First-principles data

cubic LiTcF6 [Fm-3m, No. 225], neutral V_Tc center, 32 atoms/cell; r2SCAN-L; density of states within about 0.4 eV of the Fermi level: 1.434 states/eV per atom
Ta3Sn [P4/mmm]; mBEEF; density of states within about 0.4 eV of the Fermi level: 0.691 states/eV per atom
tetragonal TaRuPd2 [P4/mmm, No. 123]; HSE06 hybrid DFT; density of states within about 0.4 eV of the Fermi level: 0.491 states/eV per atom
tetragonal IrCu2Al9 [P4/mmm, No. 123], Si_Al center (site 4 of 4), 1 out of 36; GGA-PBEsol; density of states within about 0.4 eV of the Fermi level: 0.348 states/eV per atom